Task: estimate the HSE06 result for rhombohedral CuNi3S8 (copper nickel sulfide) in R-3, No. 148.
Answer: theoretical E_g 0.0 eV

Q: What does r²SCAN+U give for monoclinic Fe4Ti2O9 (iron titanium oxide) in Cc, No. 9?
A: The cell volume per atom is 10 Å³/atom.